Task: estimate the PBE+D3(BJ) result for Sb replacing Se in zinc-blende beryllium selenide (1/27 substitution) (remark: doubtful: it includes the strain energy of another functional's geometry).
Answer: substitutional energy 3.52 eV

Q: What does GGA-PBEsol give for S substituting for As in chalcopyrite ZnGeAs2 [I-42d] (1 in 16) (remark: doubtful: it includes the strain energy of another functional's geometry)?
A: The substitutional energy is -0.06 eV.